First-principles data

The reaction OH* + OctSH → C8H17S* + H2O (OctSH = 1-octanethiol) on amorphous SiO2 with 4.1 OH per nm² (2.90 nm² cell, gas at 10 Pa) was studied in transition-state theory on rev-vdW-DF2//r2SCAN+rVV10 (remark: this method missed its lab check on sticking probabilities; one patch of a glass that a learned potential made; the slab has a lower form), where its log10 of the net rate per site in s⁻¹, ignoring competing reactions (150 °C) equals -11.3, its log10 of the net rate per site in s⁻¹, ignoring competing reactions (250 °C) equals -9.8, its log10 of the net rate per site in s⁻¹, ignoring competing reactions (350 °C) equals -8.7 and its log10 of the net rate per site in s⁻¹, ignoring competing reactions (450 °C) equals -8.0.
The reaction [C2F3O2]* + Ru(tmm)(CO)3 → [C2F3O2]Ru(tmm)(CO)2* + CO (Ru(tmm)(CO)3 = tricarbonyl(trimethylenemethane)ruthenium) at a full inhibitor layer of CF3COOH (bound by CF3COOH + NH2* → C2O2F3* + NH3; 3.4 per nm²) on a-Si$_{3}$N$_{4}$ with 4.3 NH$_{2}$/nm² and 4.3 NH/nm² (1.16 nm² supercell, gas pressure 10 Pa) was studied in transition-state theory on r2SCAN+rVV10 (remark: not checked against measurements; an unconfirmed saddle; its edge-sharing tetrahedra may be unusually reactive; one patch of a glass that a learned potential made; the slab has a lower form; with estimated vibrations), where its log10 of the net rate per site in s⁻¹, ignoring competing reactions (150 °C) equals -15.3, its log10 of the net rate per site in s⁻¹, ignoring competing reactions (250 °C) equals -12.4 and its log10 of the net rate per site in s⁻¹, ignoring competing reactions (350 °C) equals -10.5.